Simulation summary

WSeTe, sheet by GGA-PBEsol => direction-averaged hole mass m$_{h}$ (harmonic mean) 0.531 m_e